Simulation summary

rhombohedral PtPd2Te6 in R-3, (10-11) face, 11.3 Å thick film
functional: DFT-HSE06
theoretical band gap: 0.00 eV

hexagonal La3RhPt2Sn3 in P-62m, (10-10) face, 6.6 Å thick film
functional: DFT-PBEsol
theoretical band gap: 0.00 eV

monoclinic Sc6GeTe5 in C2/m
functional: DFT-PBEsol
transverse speed of sound in a polycrystal: 2.556 km/s
elastic Debye temperature: 294.3 K

NbW3S6Te2 in Cm, neutral S vacancy (site 2 of 6), 24-atom cell, from the pure elements
functional: DFT (LDA)
remark: doubtful: it includes the strain energy of another functional's geometry
defect formation energy: 3.91 eV